Calculated properties

PBE0-D3(BJ)//ωB97X-D3(BJ) run on gas-phase dissociative ionization e⁻ + Rh(MeCp)(C2H4)2 → Rh(C2H4)2 + MeCp⁺ + 2 e⁻ (remark: not checked against measurements; a ground state's spin is unsure) finished: thermochemical threshold energy at 0 K = 11.22 eV